Computed values

According to HSE06, an Ag₂BeI₄(1 0 1) slab (I4̄2m) (16.7 Å thick layer) has a computed direct gap Eg,dir of 3.774 eV.

According to HISS, a SnCd₂S₂Se(112̄0) slab (P3m1) (4.0 Å thick layer) has a computed direct gap Eg,dir of 3.206 eV.

At the PBEsol level, the (010) surface of Ag2Au2AsF (Fdd2) (7.1 Å film) shows a computed direct gap Eg,dir of 0.453 eV.

At the HSE06 level, an ordered HgS₀.₅Te₀.₅(1 1 0) slab (I4̄2d) (6.6 Å thick layer) shows a computed direct gap Eg,dir of 1.521 eV.

At the HSE06 level, the (11-20) surface of CdAlSbS (R3m) (10.6 Å film) shows a computed direct gap Eg,dir of 1.840 eV.

According to HSE06+D3, Hf₃S₄Se₂ (P31m) has a computed direct gap Eg,dir of 2.416 eV.

At the HSE06 level, an Al₂NP(1 1 0) slab (Pmc2₁) (6.0 Å thick layer) shows a computed direct gap Eg,dir of 3.074 eV.

According to HSE06, an InScYN₃(0 1 0) slab (Pmmn) (7.1 Å thick layer) has a computed direct gap Eg,dir of 2.503 eV.

According to HSE06, a (010)-cut slab of BiNa₂Fr (~8 Å thick, indexed on the ordered crystal's axes, outermost Na replaced by Li) has a computed direct gap Eg,dir of 0.944 eV.

At the GW (G0W0 from r²SCAN) level, AlGa₂P₂Sb (Cm) shows a computed direct gap Eg,dir of 1.489 eV.

According to HSE06, the (010) surface of CaAs2 (Pnma) (7.6 Å film) has a computed direct gap Eg,dir of 1.450 eV.

According to HSE06, the (100) surface of stannite Cu2HgSiTe4 (I-42m) (6.1 Å film) has a computed direct gap Eg,dir of 1.269 eV.